Computed values

wurtzite AlN, N–N complex (N<sub>i</sub>–N<sub>i</sub>), charge -1, spin 1/2, about C1 symmetry, nucleus: N with 2 N at 1.33 to 1.43 Å and 2 Al at 1.80 to 2.04 Å, part of the defect, 1.33 Å from the atom with the most spin
functional: HSE06
l = 1 component of the spin population in the atom's PAW sphere: 0.136 electrons

wurtzite GaN, Mn–Sc complex (Mn<sub>Ga</sub>–Sc<sub>Ga</sub>), charge +1, spin 3/2, about Cs symmetry, nucleus: Sc with 4 N at 2.04 to 2.12 Å, part of the defect, 3.16 Å from the atom with the most spin
functional: r²SCAN on HSE06 geometries
remark: transition-metal guests' couplings missed their lab check
scandium-45 isotropic hyperfine constant: 3.41 MHz
(A<sub>∥</sub> − a<sub>iso</sub>)/2 for the ⁴⁵Sc nucleus: 0.60 MHz

NiSi<sub>2</sub> (nickel silicide) (Fm-3m, no. 225), O<sub>i</sub> diffusion
functional: r²SCAN+rVV10 on rescaled r²SCAN geometries
remark: not checked against measurements
migration energy for three-dimensional diffusion excluding zero-point energy: 0.93 eV
activation energy for three-dimensional migration including r2SCAN zero-point energy: 0.89 eV

amorphous-phase Ga<sub>2</sub>O<sub>3</sub>, O atom (bonded to 4 Ga; to 3 Ga without the defect; 2.76 Å from the defect) at an O vacancy holding one H (charge -1; as H on metal; the missing O was bonded to 3 Ga; nearest metals Ga at 1.6 Å, Ga at 1.9 Å, Ga at 2.1 Å, Ga at 3.2 Å and Ga at 3.4 Å)
functional: r2SCAN
remark: not checked against measurements; a learned potential made the glass; metals trap two of the electrons; without the cell's charged background, about 0.2 eV higher per unit of positive charge; with the core hole its sign may differ
ΔE<sub>B</sub>(O 1s, initial state) with respect to the pristine-film O average: 0.31 eV
initial-state oxygen 1s core-electron binding energy minus that of the same atom without the defect: -0.16 eV

Ti(N(CH3)2)2Cl2 adsorbed on Al-terminated γ-TiAl(110) precovered with 7.3 Cl per nm², 1.37 nm² cell
functional: rev-vdW-DF2
remark: this method missed its lab check on clean surfaces; the surface itself rearranges; the layer rearranges into a lower form than its reference; the layer has a lower arrangement that the search missed; the search may have missed a lower arrangement of the layer; may include a further rebuilding of the surface; the layer is metastable
ΔE<sub>ads</sub> (negative for stable adsorption): -0.88 eV

Si<sub>2</sub>N<sub>2</sub>O (Cmc2<sub>1</sub>, no. 36), N–N complex (N<sub>O</sub>–N<sub>O</sub>), charge -1, spin 1/2, about Cs symmetry, nucleus: Si with 1 O at 1.62 Å and 3 N at 1.72 to 1.73 Å, 3.14 Å from the atom with the most spin, mean of 2 alike
functional: r²SCAN on HSE06 geometries
remark: this charge is never the stable one
atomic spin population (Voronoi partitioning): 0.000 electrons

fluorine-terminated m-HfO<sub>2</sub>(001) with a bridging F density of 7.6 nm⁻², Si atom (bonded to 3 H and Si; 2.7 Å above the adsorbate-free surface's top heavy atom) of intact adsorbed Si2H6, coverage 0.95 per nm²
functional: HSE06 ΔSCF on r²SCAN+rVV10 geometries
remark: its lab check passed, but had no case like this; one of several forms of this termination; the surface is metastable, as it has a lower form
Si 2p3/2 binding energy (referenced to the vacuum level of the adsorbate-free surface, calibrated to one measured line): 106.09 eV

bixbyite Y<sub>2</sub>O<sub>3</sub>, N–H complex (N<sub>O</sub>–H<sub>i</sub>), charge +1, spin 1/2, about C1 symmetry, nucleus: O with 4 Y at 2.19 to 2.31 Å, 4.55 Å from the atom with the most spin
functional: HSE06
remark: this charge is never the stable one
l = 1 component of the spin population in the atom's PAW sphere: 0.022 electrons

vitreous TiSi<sub>2</sub>O<sub>6</sub>, one Cl2 molecule, at one cell's lowest site, centred 3.08 Å from the nearest atom of the undisturbed glass, closest contact Cl to Ti 2.97 Å
functional: PBE0-D3(BJ) on r²SCAN+rVV10 geometries
remark: not checked against measurements; a learned potential made the glass; for the intact gas, which may also react with the glass
gas insertion energy E<sub>ins</sub> (w.r.t. the free gas, negative for binding): -0.65 eV

amorphous gallium zinc oxide with an atomic Ga:Zn ratio of 5:1, Ga atom (neighbours O at 1.83, 1.87 and 1.89 Å; H at 1.56 Å; nearest metal Ga at 3.01 Å; 1.56 Å from the defect) at an O vacancy with one H 3.9 Å away (charge +1; as H on metal; the missing O was bonded to 3 Ga; the metals nearest to the vacant site are Ga at 1.8 Å, Ga at 2.1 Å, Ga at 2.4 Å, Ga at 2.9 Å and Ga at 3.2 Å)
functional: r²SCAN ΔSCF
remark: not checked against measurements; a learned potential made the glass; without the cell's charged background, about 0.2 eV higher per unit of positive charge
core-electron binding energy shift ΔCEBE of Ga 2p from the Ga mean in the defect-free film: 0.03 eV

α-quartz GeO<sub>2</sub> (P3<sub>1</sub>21, no. 152), Y–Y complex (Y<sub>Ge</sub>–Y<sub>Ge</sub>), charge -1, spin 1/2, about C1 symmetry, nucleus: Ge with 5 O at 1.78 to 1.93 Å, 1.81 Å from the atom with the most spin
functional: DD-PBE0 on HSE06 geometries
remark: this charge is never the stable one; the isotropic part lacks core polarization
a<sub>iso</sub>(⁷³Ge): 24.1 MHz
⁷³Ge dipolar hyperfine constant T (A∥ = a<sub>iso</sub> + 2T): 0.37 MHz

NH<sub>2</sub>/NH-terminated β-Si<sub>3</sub>N<sub>4</sub>(10-10) (4.5 NH<sub>2</sub>/nm², 4.5 NH/nm²), etch step (*N)SiF3 + HF(g) + HF(g) → *NH + HF(g) + SiF4(g) (HF breaking the last Si-N back bond, with a second HF as the proton's relay; once the site has reacted with 2 HF; the site also has a dative bond to *NH2), 1.32 nm² cell
functional: r²SCAN+rVV10
remark: not checked against measurements
E<sub>rxn</sub> (non-interacting products minus non-interacting reactants): -0.42 eV

amorphous Ga-Zn oxide (Ga:Zn = 1:1), O atom (bonded to 2 Ga and 2 Zn; 3.73 Å from the defect) at interstitial H (charge +1; as a hydroxyl; nearest metals Ga at 2.4 Å, Zn at 2.6 Å, Ga at 3.2 Å, Zn at 3.4 Å and Zn at 3.6 Å)
functional: r2SCAN
remark: not checked against measurements; a learned potential made the glass; includes a lasting rearrangement of the glass; without the cell's charged background, about 0.2 eV higher per unit of positive charge; with the core hole its sign may differ
ΔE<sub>B</sub>(O 1s, initial state) with respect to the pristine-film O average: 0.59 eV
initial-state oxygen 1s core-electron binding energy minus that of the same atom without the defect: 0.16 eV

CoSi<sub>2</sub> (cobalt silicide) (Fm-3m, no. 225), (111) cleavage with As replacing Si atoms at the fracture plane, fluorite-type structure, 2.05 As per nm² or 1 per 4 primitive cells of the plane, neutral cell, cut between atomic planes 1.53 Å apart, with Si outermost on both sides, with As in the crystal before cleaving
functional: r2SCAN
net Bader charge of arsenic: -0.20 e
closest As-Co contact: 2.302 Å
length increase ΔL perpendicular to the sheet: 0.00 Å

amorphous gallium zinc oxide with an atomic Ga:Zn ratio of 2:1, O atom (neighbours Ga at 1.81 Å (which has 4 O), Ga at 1.84 Å (4 O), Zn at 2.04 Å (4 O)), defect-free, quenched sample 1, 1 eV broadening, energy scale calibrated to ZnO's measured peak
functional: r²SCAN with half a core hole
remark: not checked against measurements; a learned potential made the glass
X-ray absorption cross-section σ at O K-edge peak 1 of 2: 1.45 Mb
maximum cross-section σ<sub>max</sub> of O K-edge absorption peak 2 of 2: 0.48 Mb

W(001)/orthorhombic Hf<sub>0.5</sub>Zr<sub>0.5</sub>O<sub>2</sub>/W(001) stack with 6.0 extra O atoms per nm², W atom (bonded to 1 H at 1.87 Å, 2 O at 2.03 to 2.08 Å and 6 W at 2.72 to 3.27 Å; bonded to the added H; in the electrode's outer plane that the polarization points away from) at interstitial H (0.9 Å outside the electrode's outer plane that the polarization points away from) in a stack
functional: r²SCAN ΔSCF
remark: atoms' shifts narrowly missed their lab check; one small model of the interface; the stack has a lower, rebuilt form
Fermi-level-referenced W 4f7/2 binding energy (calibrated with one measured line): 31.49 eV
W 4f binding energy shift with respect to the average peak position within the electrode without the defect: 0.51 eV

substitutional sodium on an titanium site in a-Ti<sub>38</sub>B<sub>25</sub>N<sub>37</sub>, mean over sites
functional: r2SCAN
remark: not checked against measurements; a learned potential made the glass
substitution energy relative to bulk Na and bulk Ti: 2.55 eV

the aqueous cleavage of the Hf-O bond of Hf(OH)3-OHf(OH)3 (a cluster model of HfO2) by H3PO4, 1 further explicit water, etchant at 1 mol/L, a path on which the metal first binds the new group
functional: PBE0-D3(BJ)/SMD//B3LYP-D4
remark: this method missed its lab check; the change with temperature is unreliable; the metal has fewer neighbors than in many solids, so may react far more easily than its film; the metal may hold too few waters; ωB97M-V's barriers on metals are below measured ones; forms with a further bridge, which can be much lower, were left out
log10 k (Eyring, per bond, k in s⁻¹, 80 °C, 1 M etchant): 4.8
log10 k (Eyring, per bond, k in s⁻¹, 160 °C, 1 M etchant): 5.9

N<sub>2</sub>O(ads) → NO(ads) + N(ads) on Mo(110) at a PhEt precoverage of 1.7 nm⁻², 1.75 nm² cell, PhEt: ethylbenzene
functional: optB88-vdW//rev-vdW-DF2
remark: the same calculation in rev-vdW-DF2 missed its lab check on clean surfaces' barriers; the search may have missed a lower arrangement of the layer
activation energy of the reverse reaction from the separately adsorbed products: 2.64 eV
apparent activation barrier, referenced to the gas-phase reactant: -2.55 eV

Si(001)-(2×1):H, reaction GeH3SiH3(g) + H* → GeH3* + SiH4(g) (exchange with a surface group; the molecule's Ge atom gives one of its own H atoms to the leaving group, and takes the surface's) at a surface Si atom, 2.36 nm² cell
functional: HSE06-D3(BJ)//r²SCAN+rVV10
remark: its k-points omit Γ, so the gap may be too wide
computed initial band gap E<sub>g</sub> of the thin slab with its surface states: 2.40 eV
energy of the slab's highest occupied state with respect to vacuum prior to reaction: -5.62 eV
energy of the slab's lowest unoccupied state relative to the vacuum level before reaction: -3.21 eV
computed E<sub>gap</sub> (thin slab, incl. surface states, after reaction, any gas product removed): 2.41 eV
top of the slab's occupied states referenced to vacuum after the step once any gaseous product has left: -5.63 eV
slab LUMO energy relative to vacuum after the reaction step (any gaseous product removed): -3.22 eV

bixbyite In<sub>2</sub>O<sub>3</sub>, Mg–Ti complex (Mg<sub>In</sub>–Ti<sub>In</sub>), charge +1, spin 1/2, on the In site with 6 O at a mean 2.18 Å and the In site with 6 O at a mean 2.19 Å, about C1 symmetry, nucleus: In with 6 O at 2.12 to 2.36 Å, 2.36 Å from the atom with the most spin
functional: HSE06
remark: a lower, rearranged state exists; the isotropic part lacks core polarization
smallest-magnitude principal component of the indium-115 hyperfine interaction: -27.0 MHz
intermediate-magnitude principal value of the ¹¹⁵In hyperfine tensor: -27.8 MHz
¹¹⁵In HFC tensor principal value of greatest magnitude: -31.6 MHz

transition state for protolytic elimination of HCl from NbCl<sub>5</sub> + CH<sub>3</sub>C(O)OH to form Nb(CH<sub>3</sub>C(O)O)Cl<sub>4</sub> in the gas phase, singlet path
functional: ωB97X-D3(BJ)
d(H–Cl) of the forming bond: 1.29 Å
BO_Mayer(H–Cl) of the forming bond: 0.94

Y on W's site in amorphous WSi2, mean over sites
functional: PBEsol on r²SCAN geometries
remark: not checked against measurements; a learned potential made the glass
substitution energy relative to bulk Y and bulk W: 0.26 eV

α-cristobalite SiO2(101) with 4.9 single silanols per nm², etch step (*NH)2(*O)SiF + HF(g) + HF(g) → (*NH)2SiF2 + *OH + HF(g) (HF breaking the Si-O back bond, with a second HF as the proton's relay; NH in place of two of the site's O neighbours), 1.63 nm² cell
functional: r²SCAN+rVV10
remark: this method missed its lab check on barriers; a higher saddle may lie on the way; the saddle covers only a later part of the step; the saddle covers only part of the step
reverse barrier from the adsorbed products: 1.18 eV